Calculated properties

Interstitial H paired with F incorporated on the O sublattice in rhombohedral lanthanum aluminum oxide (charge 0, atom: F with 1 Al at 1.85 Å, 1 O at 2.34 Å and 3 La at 2.35 to 3.13 Å, part of the defect) was studied in PBEsol ΔSCF on r²SCAN geometries (remark: such values missed their lab check, which had only other elements), where its core-level F 1s binding-energy shift (relative to F on O's site at charge +1) equals -0.98 eV. Within r²SCAN+rVV10, hexafluorobutadiene adsorbed on fluorinated rutile TiO2(110), with 5.2 terminal F and 5.2 bridging F per nm² (coverage 0.87 per nm², intact) (remark: the gap nearly closes, so it's sensitive to the cell and method; the surface is metastable, as it has a lower form) is found to have a net Bader charge on the adsorbate of 0.30 e, a vacuum level shift on adsorption of -1.01 eV and a magnitude of the adsorbate's Hirshfeld spin moment of 0.30 μB. Within RPBE on rescaled r²SCAN geometries, Br trapped at a vacancy of Mo in cubic Mo3Si (trimolybdenum silicide) [Pm-3n, no. 223] (remark: not checked against measurements; the small cell strains the interstitial, raising its energy) is found to have a log10 of the vacancies per host atom needed to trap half of the Br (100 °C) of -93.1, a log10 of the vacancies per host atom needed to trap half of the Br (400 °C) of -52.0 and a log10 of the vacancies per host atom needed to trap half of the Br (800 °C) of -32.9. a freestanding ZrO2 membrane with (001) faces and 6 cation layers, derived from the polar oIII polymorph (Pca2_1) (polar axis c, 1×2 cell, with 2 × (OH⁻ added on the positive face and H⁺ added on the negative face), doped with 2 In for Zr and 1 O vacancy per 53 Å² cell, dopants in the middle layers) was studied in one-shot HSE06 on r²SCAN+rVV10 orbitals and geometries (remark: not checked against measurements; sensitive to the arrangement of H; the k-mesh can miss a band edge), where its ionisation energy (polarization's positive face) equals 7.35 eV, its ionisation energy (polarization's negative face) equals 7.79 eV, its electron affinity (polarization's positive face) equals 2.14 eV, its electron affinity (polarization's negative face) equals 2.58 eV and its calculated band gap (counting any surface states) equals 5.21 eV.